NaOH (space group Pbcm), +0.75% biaxial strain in the (010) plane by mBJ (remark: doubtful) → hole mass (harmonic mean over directions) 2.362 m_e
hcp Ni (space group P63/mmc), -1.6% biaxial strain in the (11-20) plane by DFT (PBE) → net moment 0.63 μB/atom; vs measured: unstrained Ni (Fm-3m): saturation moment per atom = 0.6 μB (bulk value)
cubic Cl8 Li6 Mg1 (space group Fm-3m, No. 225), -0.75% (110) biaxial strain by PBE+D4 → calculated smallest direct gap 6.405 eV
trigonal BaSi2 (space group P-3m1) by DFT (PBEsol) → elastic Debye temperature 335.4 K; vs measured: BaSi2 (Pnma): Debye temperature = 260 K
tetragonal Al2 Cu1 Ni1 (space group P4/mmm, No. 123), +3% (001) biaxial strain by DFT (PBEsol) → density of states within about 0.2 eV of the Fermi level 0.258 states/eV per atom, mean Fermi velocity 8.827 10⁵ m/s, energy relative to the unstrained cell 9.549 meV/atom, mean in-plane stress, positive in tension 4.148 GPa
zinc blende HfC by DFT-LDA → calculated band gap 0.21 eV
InAl7N8 (space group Pm) by HSE06@PBE → calculated band gap 4.06 eV
monoclinic ordered CuIn0.5Al0.5O2 (space group P2/m, No. 10) by DFT (PBE) (remark: without LO-TO splitting) → top optical phonon 676 cm-1